DFT results

With DD-PBE0 on HSE06 geometries, we obtain for a N-on-Si antisite defect (N(Si)) in β-Si3N4 (charge -2, spin 1/2, about C1 symmetry, nucleus: Si with 4 N at 1.72 to 1.78 Å, 2.6 Å from the atom with the most spin) an atomic spin population (Voronoi partitioning) of 0.009 electrons.